Calculated properties

Task: estimate the r2SCAN+U result for Pb$_{2}$VF$_{8}$ (No. 12).
Answer: m*$_{h}$,b 4.8 m_e, hole mass 27° off the ab-plane normal 6.8 m_e and hole effective mass along a direction 6° from [10−1] 32 m_e